Relaxed structures from a DFT study of the As vacancy at the perfect screw dislocation in GaAs (F-43m)

They can include metastable forms and reference structures, such as a clean host or a free molecule. Learned potentials proposed many of the starting structures, and made any amorphous part.

The defect in the dipole's cell (As287Ga288, charge +1), relaxed in r2SCAN:
575
Lattice="21.2493 -19.6576 2.0034 20.655 19.6576 -2.0062 0 0 16.0337" pbc="T T T"
Ga 30.102 10.233 -0.971
As 27.772 9.467 -0.756
Ga 13.843 6.884 -0.676
As 13.848 9.339 -0.744
As 25.462 6.18 -0.562
Ga 16.161 10.178 -0.595
Ga 23.123 10.263 -0.568
As 16.159 12.634 -0.56
Ga 25.427 13.566 -0.597
As 18.511 6.118 -0.503
Ga 20.821 6.963 -0.486
As 20.811 9.42 -0.528
As 23.113 12.722 -0.509
Ga 18.467 13.481 -0.474
Ga 18.54 3.665 -0.358
As 18.442 15.937 -0.329
Ga 20.74 16.796 -0.303
Ga 40.734 0.421 0.012
As 20.66 19.251 -0.044
Ga 5.787 0.488 0.102
Ga 29.995 0.556 0.3
As 25.702 -3.647 0.393
Ga 14.118 -2.959 0.385
As 5.685 2.928 0.373
Ga 35.98 3.608 0.421
Ga 28.025 -2.806 0.476
As 33.672 2.735 0.598
Ga 8.003 3.693 0.613
As 11.85 -3.884 0.695
As 8.011 6.161 0.728
As 30.412 -6.945 0.842
Ga 11.806 -6.298 0.776
Ga 31.28 6.954 0.904
As 10.342 9.399 0.986
As 31.287 9.412 0.984
As 9.456 -6.969 1.12
Ga 10.333 6.937 1.062
Ga 32.723 -6.145 1.203
As 28.935 6.255 1.217
Ga 12.675 10.172 1.213
As 32.703 -3.661 1.295
As 12.728 2.781 1.329
Ga 28.947 3.833 1.295
Ga 26.612 10.285 1.292
As 15.02 6.084 1.375
Ga 24.3 6.999 1.449
As 17.327 9.376 1.427
As 24.294 9.456 1.42
As 26.612 12.748 1.36
Ga 14.987 13.449 1.431
Ga 7.039 -2.763 1.522
Ga 15.034 3.625 1.52
As 21.989 6.152 1.526
Ga 17.334 6.919 1.477
Ga 19.639 10.219 1.476
As 19.627 12.676 1.525
Ga 21.935 13.522 1.519
As 4.736 -3.628 1.575
Ga 35.036 -2.924 1.584
As 26.66 2.906 1.581
As 10.711 -0.569 1.658
As 19.71 2.842 1.683
Ga 22.011 3.696 1.668
As 21.898 15.978 1.673
As 34.89 -0.48 1.901
Ga 12.945 0.366 1.919
Ga 26.607 0.439 1.903
As 17.506 -0.473 2.023
As 24.339 -0.398 1.988
Ga 19.795 0.395 1.973
Ga 37.217 0.377 2
Ga 2.267 0.493 1.965
As 6.956 -0.327 2.085
Ga 22.269 -15.83 2.226
As 20.004 -16.777 2.275
As 22.188 -13.314 2.265
As 22.197 -3.692 2.294
Ga 17.57 -2.927 2.271
Ga 24.501 -2.833 2.335
As 19.933 -6.952 2.439
As 15.266 -3.758 2.408
As 37.165 2.818 2.38
Ga 4.522 3.743 2.387
Ga 17.628 -12.776 2.474
Ga 24.553 -12.679 2.485
As 17.56 -10.306 2.546
Ga 15.272 -6.208 2.544
Ga 22.26 -6.135 2.493
As 15.304 -13.583 2.583
As 24.625 -10.213 2.591
As 26.928 -6.893 2.619
As 29.273 -3.621 2.615
Ga 10.608 -2.914 2.614
Ga 26.96 -9.342 2.693
As 9.175 3.013 2.715
Ga 32.475 3.636 2.739
Ga 12.959 -9.476 2.76
Ga 19.733 -9.312 2.821
As 12.964 -7.029 2.778
Ga 29.265 -6.087 2.792
As 32.472 6.102 2.833
Ga 30.029 0.608 2.905
Ga 30.108 10.251 3.041
Ga 9.074 0.609 3.063
As 11.525 6.105 3.135
As 33.925 -7.034 3.202
Ga 8.285 -6.096 3.188
Ga 11.525 3.637 3.228
As 30.126 3.012 3.252
Ga 13.846 6.911 3.337
Ga 27.776 7.013 3.276
As 13.836 9.374 3.27
As 27.78 9.469 3.269
As 8.311 -3.625 3.359
Ga 31.574 -2.909 3.362
As 25.464 6.189 3.449
Ga 16.156 10.188 3.414
Ga 23.121 10.257 3.441
As 16.147 12.644 3.449
Ga 25.422 13.563 3.402
As 18.504 6.107 3.505
Ga 20.815 6.956 3.52
As 20.808 9.413 3.478
As 23.112 12.714 3.496
Ga 18.457 13.484 3.537
As 36.223 -3.754 3.568
Ga 3.537 -2.808 3.631
As 16.221 2.798 3.585
Ga 25.486 3.735 3.568
Ga 38.524 -2.903 3.694
As 23.183 2.887 3.692
Ga 18.53 3.651 3.652
As 18.426 15.94 3.684
Ga 20.726 16.794 3.713
As 38.454 -0.451 3.941
As 27.912 -0.329 3.883
As 3.374 -0.358 3.955
As 20.96 -0.427 4.004
Ga 16.266 0.358 3.967
Ga 23.237 0.44 3.974
Ga 40.746 0.406 3.992
As 20.634 19.243 3.984
As 13.936 -0.487 4.071
Ga 5.65 0.449 4.061
Ga 33.9 0.369 4.053
As 23.449 -16.693 4.219
Ga 18.82 -15.997 4.318
As 18.74 -3.728 4.302
Ga 21.04 -2.873 4.275
As 31.667 -0.567 4.313
Ga 21.109 -12.714 4.391
As 25.698 -3.629 4.4
Ga 14.075 -2.93 4.395
As 5.702 2.918 4.375
As 18.795 -13.539 4.467
As 25.744 -13.461 4.501
As 21.129 -10.252 4.535
As 16.444 -7.02 4.54
As 23.429 -6.917 4.508
Ga 18.747 -6.174 4.482
Ga 28.003 -2.761 4.453
Ga 35.981 3.63 4.451
Ga 14.141 -12.769 4.639
Ga 16.424 -9.468 4.604
Ga 23.433 -9.356 4.555
Ga 25.751 -6.08 4.581
As 33.678 2.784 4.64
Ga 28.068 -12.654 4.684
As 14.125 -10.316 4.72
As 28.089 -10.202 4.719
As 11.742 -3.663 4.681
Ga 7.994 3.836 4.669
As 7.983 6.258 4.745
Ga 11.755 -6.146 4.779
Ga 30.418 -9.419 4.941
As 30.42 -6.966 4.859
Ga 31.278 6.938 4.905
As 10.343 9.411 4.998
As 31.282 9.4 4.988
As 9.448 -6.944 5.137
Ga 10.334 6.953 5.065
Ga 32.774 -6.297 5.203
As 28.958 6.164 5.237
As 32.809 -3.882 5.281
Ga 12.672 10.181 5.256
Ga 26.602 10.296 5.298
As 12.721 2.73 5.368
Ga 28.954 3.698 5.353
As 15.015 6.064 5.38
As 17.325 9.371 5.431
As 24.291 9.452 5.43
As 26.597 12.75 5.37
Ga 7.057 -2.804 5.497
Ga 15.031 3.597 5.538
As 21.984 6.156 5.534
Ga 17.329 6.911 5.485
Ga 24.294 6.995 5.46
Ga 19.639 10.215 5.482
As 19.63 12.674 5.529
Ga 14.986 13.445 5.454
Ga 21.941 13.522 5.525
As 4.738 -3.637 5.57
Ga 35.078 -2.956 5.59
As 26.638 2.925 5.59
Ga 9.038 0.557 5.669
As 19.71 2.845 5.689
Ga 22.011 3.703 5.673
As 21.91 15.979 5.676
As 35.139 -0.506 5.93
Ga 26.742 0.487 5.865
As 17.5 -0.471 5.976
As 6.825 -0.381 6.014
As 24.438 -0.377 5.993
Ga 2.274 0.444 6.027
Ga 19.78 0.397 5.953
Ga 37.38 0.376 6.013
Ga 12.85 0.325 6.135
As 20.004 -16.804 6.283
Ga 22.303 -15.949 6.278
As 22.212 -3.676 6.316
Ga 17.558 -2.916 6.286
As 22.278 -13.493 6.403
As 15.26 -3.763 6.393
Ga 24.517 -2.817 6.351
As 37.193 2.81 6.382
Ga 4.527 3.73 6.372
Ga 17.623 -12.74 6.502
Ga 24.592 -12.665 6.508
As 19.93 -6.978 6.483
Ga 22.239 -6.124 6.487
As 15.311 -13.569 6.608
As 17.617 -10.281 6.571
As 24.59 -10.208 6.556
Ga 19.921 -9.427 6.554
As 26.909 -6.924 6.619
Ga 15.27 -6.213 6.553
As 29.227 -3.65 6.593
As 9.167 2.872 6.645
Ga 12.951 -9.481 6.747
Ga 26.911 -9.38 6.687
As 12.955 -7.028 6.728
Ga 29.231 -6.106 6.789
Ga 10.609 -3.014 6.829
Ga 32.43 3.642 6.782
As 32.455 6.106 6.849
As 31.648 -0.59 6.905
As 10.693 -0.589 7.083
As 11.506 6.1 7.136
Ga 30.107 10.236 7.051
Ga 8.267 -6.103 7.211
Ga 31.567 -3.015 7.166
Ga 11.478 3.637 7.202
Ga 27.767 7.023 7.249
As 33.918 -7.024 7.273
As 30.121 2.872 7.336
Ga 13.841 6.883 7.341
As 13.846 9.337 7.274
As 27.775 9.47 7.262
As 8.269 -3.645 7.399
Ga 16.159 10.175 7.423
Ga 23.124 10.263 7.449
Ga 25.428 13.564 7.421
As 18.511 6.118 7.515
As 25.461 6.183 7.454
Ga 20.82 6.963 7.532
As 20.811 9.419 7.489
As 16.157 12.632 7.458
As 23.114 12.721 7.508
Ga 18.465 13.476 7.544
As 36.216 -3.76 7.605
Ga 3.556 -2.816 7.642
As 16.245 2.802 7.606
Ga 25.479 3.729 7.604
Ga 38.514 -2.909 7.718
As 23.174 2.888 7.698
Ga 18.54 3.665 7.661
As 18.44 15.931 7.69
Ga 20.739 16.787 7.716
Ga 33.803 0.327 7.854
Ga 23.227 0.439 7.947
As 38.449 -0.462 8.013
As 3.478 -0.37 7.99
As 20.932 -0.421 7.999
As 27.785 -0.388 7.968
Ga 16.432 0.362 7.983
Ga 40.729 0.401 8.033
As 20.66 19.238 7.978
As 14.187 -0.51 8.062
Ga 5.784 0.486 8.118
As 23.47 -16.764 8.267
Ga 18.835 -15.994 8.326
As 18.726 -3.728 8.315
Ga 21.023 -2.867 8.281
Ga 29.994 0.557 8.317
Ga 21.11 -12.703 8.425
As 25.702 -3.654 8.411
Ga 14.124 -2.958 8.411
As 5.683 2.926 8.388
Ga 35.974 3.604 8.442
As 18.803 -13.541 8.474
As 25.764 -13.471 8.52
As 21.111 -10.25 8.535
Ga 23.42 -9.4 8.547
As 23.416 -6.948 8.499
Ga 18.746 -6.179 8.482
Ga 28.017 -2.807 8.493
Ga 16.44 -9.473 8.593
As 16.438 -7.019 8.553
Ga 25.73 -6.104 8.58
As 33.668 2.731 8.616
Ga 8 3.695 8.629
Ga 14.126 -12.75 8.653
Ga 28.071 -12.632 8.733
As 14.121 -10.287 8.73
As 28.077 -10.183 8.732
As 11.853 -3.882 8.715
As 8.006 6.162 8.743
Ga 11.813 -6.297 8.801
Ga 30.412 -9.41 8.95
As 30.408 -6.947 8.86
Ga 31.278 6.955 8.919
As 10.336 9.399 9.001
As 31.297 9.413 9.005
As 9.46 -6.966 9.139
Ga 10.329 6.937 9.078
Ga 32.717 -6.147 9.22
As 28.933 6.256 9.232
Ga 12.67 10.172 9.229
As 32.699 -3.663 9.313
As 12.727 2.781 9.346
Ga 28.946 3.834 9.311
Ga 26.613 10.283 9.309
As 15.018 6.084 9.392
As 17.326 9.375 9.444
As 24.295 9.455 9.438
As 26.613 12.746 9.378
Ga 14.986 13.45 9.448
Ga 7.038 -2.764 9.54
Ga 15.032 3.626 9.539
As 21.989 6.153 9.544
Ga 17.333 6.918 9.495
Ga 24.299 6.998 9.467
Ga 19.638 10.217 9.494
As 19.626 12.673 9.543
Ga 21.935 13.517 9.537
As 4.736 -3.632 9.594
Ga 35.033 -2.927 9.6
As 26.659 2.907 9.597
As 10.71 -0.568 9.676
As 19.709 2.843 9.703
Ga 22.01 3.696 9.687
As 21.898 15.971 9.693
As 34.888 -0.483 9.917
Ga 12.944 0.366 9.938
Ga 26.605 0.439 9.917
As 24.338 -0.398 10.004
Ga 19.793 0.396 9.996
Ga 37.214 0.373 10.015
Ga 2.278 0.452 10.011
As 17.509 -0.482 10.057
As 6.955 -0.328 10.103
As 20.003 -16.808 10.298
Ga 22.308 -15.965 10.294
As 22.196 -3.697 10.315
Ga 17.582 -2.942 10.327
Ga 24.496 -2.836 10.347
As 22.288 -13.516 10.406
As 15.272 -3.761 10.435
As 37.164 2.812 10.396
Ga 4.528 3.728 10.411
Ga 17.623 -12.758 10.511
Ga 24.592 -12.669 10.514
Ga 19.922 -9.456 10.55
As 19.928 -7.007 10.487
Ga 22.231 -6.147 10.474
As 15.304 -13.589 10.603
As 17.618 -10.299 10.57
As 24.594 -10.211 10.56
As 26.913 -6.905 10.627
Ga 15.288 -6.212 10.577
As 29.268 -3.628 10.631
Ga 10.608 -2.914 10.632
Ga 26.904 -9.358 10.694
As 9.174 3.015 10.732
Ga 12.976 -9.478 10.793
As 12.975 -7.03 10.802
Ga 29.246 -6.096 10.805
Ga 32.471 3.634 10.755
As 32.464 6.1 10.847
Ga 30.027 0.605 10.923
Ga 9.072 0.61 11.078
Ga 30.109 10.248 11.058
As 33.924 -7.034 11.218
Ga 8.286 -6.097 11.206
Ga 11.524 3.638 11.245
As 11.523 6.106 11.151
As 30.123 3.009 11.268
Ga 27.775 7.011 11.293
As 13.835 9.375 11.285
As 27.78 9.467 11.287
As 8.311 -3.626 11.376
Ga 31.567 -2.914 11.379
Ga 13.844 6.913 11.353
Ga 16.156 10.189 11.43
Ga 25.424 13.554 11.422
As 18.504 6.108 11.522
As 25.462 6.186 11.466
Ga 20.815 6.955 11.538
As 20.808 9.412 11.496
Ga 23.12 10.254 11.458
As 16.147 12.646 11.466
As 23.112 12.711 11.514
As 36.223 -3.753 11.585
As 16.219 2.8 11.603
Ga 25.483 3.731 11.585
Ga 18.458 13.486 11.554
Ga 38.524 -2.902 11.711
Ga 3.541 -2.826 11.658
As 23.181 2.881 11.71
Ga 18.528 3.651 11.67
As 18.427 15.943 11.701
Ga 20.727 16.797 11.729
As 27.908 -0.335 11.898
As 3.382 -0.383 11.996
As 20.957 -0.44 12.023
As 38.454 -0.449 11.959
Ga 16.265 0.36 11.987
Ga 23.232 0.432 11.991
Ga 40.746 0.408 12.008
As 20.633 19.249 12.002
As 13.935 -0.488 12.089
Ga 5.651 0.441 12.084
Ga 33.895 0.364 12.068
As 23.469 -16.751 12.292
Ga 18.817 -15.992 12.33
Ga 21.029 -2.89 12.292
As 31.662 -0.571 12.331
Ga 21.134 -12.719 12.412
As 18.756 -3.807 12.35
As 25.692 -3.642 12.411
Ga 14.075 -2.931 12.415
As 5.707 2.911 12.4
As 18.801 -13.541 12.491
As 25.757 -13.474 12.529
Ga 23.387 -9.399 12.522
As 23.412 -6.947 12.499
Ga 18.804 -6.292 12.543
Ga 27.995 -2.768 12.466
Ga 35.971 3.619 12.463
Ga 14.129 -12.767 12.648
As 21.098 -10.277 12.558
Ga 16.487 -9.487 12.604
As 16.463 -7.04 12.57
Ga 25.726 -6.097 12.581
Ga 28.073 -12.66 12.711
As 14.164 -10.317 12.746
As 28.081 -10.205 12.715
As 11.741 -3.664 12.699
As 33.669 2.776 12.656
Ga 7.996 3.832 12.691
Ga 11.756 -6.148 12.797
As 7.988 6.255 12.768
As 30.417 -6.967 12.871
Ga 31.274 6.936 12.921
Ga 30.411 -9.421 12.956
As 10.344 9.412 13.011
As 31.285 9.397 13.003
Ga 10.337 6.953 13.086
As 9.448 -6.946 13.154
Ga 32.772 -6.296 13.219
As 32.811 -3.881 13.298
As 28.955 6.16 13.254
Ga 12.673 10.183 13.272
Ga 26.6 10.292 13.315
As 12.72 2.731 13.384
Ga 28.95 3.693 13.369
As 15.014 6.067 13.396
As 17.325 9.373 13.447
As 24.29 9.45 13.447
As 26.597 12.745 13.39
Ga 7.058 -2.808 13.514
Ga 17.329 6.913 13.502
Ga 24.293 6.992 13.477
Ga 19.639 10.217 13.499
As 19.631 12.675 13.545
Ga 14.988 13.449 13.47
Ga 21.942 13.523 13.541
As 4.743 -3.648 13.594
Ga 35.082 -2.95 13.608
As 26.635 2.917 13.607
Ga 15.03 3.601 13.554
As 21.984 6.153 13.551
Ga 9.04 0.555 13.684
As 19.709 2.842 13.706
Ga 22.01 3.699 13.689
As 21.911 15.982 13.692
As 35.145 -0.496 13.946
Ga 26.736 0.476 13.88
As 17.5 -0.481 13.989
As 6.83 -0.386 14.034
As 24.431 -0.394 14.009
Ga 19.777 0.392 13.967
Ga 37.387 0.394 14.029
Ga 2.268 0.456 14.051
Ga 12.849 0.325 14.151
As 20.001 -16.798 14.297
Ga 22.29 -15.931 14.318
As 22.2 -3.715 14.328
Ga 17.564 -2.93 14.288
As 15.261 -3.77 14.408
Ga 24.503 -2.839 14.358
As 37.206 2.836 14.394
Ga 4.529 3.73 14.392
As 22.251 -13.456 14.453
Ga 17.575 -12.755 14.516
Ga 24.58 -12.702 14.533
As 24.601 -10.234 14.521
Ga 22.192 -6.176 14.463
As 15.28 -13.588 14.616
As 17.661 -10.31 14.6
As 19.979 -7.238 14.566
As 26.908 -6.924 14.624
Ga 15.27 -6.221 14.561
As 29.228 -3.651 14.607
Ga 26.943 -9.376 14.698
As 12.955 -7.033 14.743
As 9.17 2.869 14.664
Ga 20.113 -9.848 14.821
Ga 12.957 -9.487 14.753
Ga 29.235 -6.106 14.802
Ga 10.606 -3.015 14.844
Ga 32.427 3.639 14.798
As 31.65 -0.591 14.923
As 32.45 6.103 14.866
As 10.694 -0.59 15.099
Ga 8.265 -6.106 15.226
Ga 31.569 -3.015 15.183
Ga 11.48 3.637 15.22
As 11.509 6.099 15.154
As 33.92 -7.022 15.288
Ga 27.767 7.02 15.267
As 8.269 -3.648 15.416
As 30.119 2.87 15.353
As 36.22 -3.754 15.622
As 16.244 2.804 15.618
Ga 25.478 3.724 15.62
Ga 38.518 -2.898 15.734
Ga 3.556 -2.813 15.657
As 23.173 2.882 15.714
Ga 33.806 0.329 15.87
As 3.479 -0.363 16.003
As 20.932 -0.432 16.012
As 27.784 -0.389 15.985
As 38.454 -0.447 16.029
Ga 16.429 0.366 15.988
Ga 23.225 0.431 15.962
As 14.186 -0.51 16.075
As 23.464 -16.739 16.294
Ga 18.855 -15.955 16.336
Ga 20.991 -12.251 16.258
As 18.727 -3.757 16.313
Ga 21.018 -2.881 16.283
Ga 18.753 -6.218 16.422
As 18.824 -13.483 16.469
As 25.764 -13.47 16.546
As 23.41 -6.903 16.511
Ga 16.434 -9.475 16.562
Ga 23.822 -9.265 16.561
As 16.436 -7.024 16.564
Ga 25.769 -6.091 16.6
Ga 14.119 -12.755 16.664
As 14.119 -10.292 16.742
As 28.088 -10.184 16.75
Ga 28.075 -12.637 16.756
Ga 30.426 -9.407 16.968
